Simulation summary

[HSE06 on r²SCAN geometries] a-InGaZnO4 (cooling rate 3 K/ps), O atom (bonded to 1 In and 2 Zn at 1.89 to 2.09 Å), pristine structure from quench run 1 (remark: such values missed their lab check; a learned potential made the glass): ¹⁷O quadrupole coupling C_Q (eQV_zz/h) = 3.71 MHz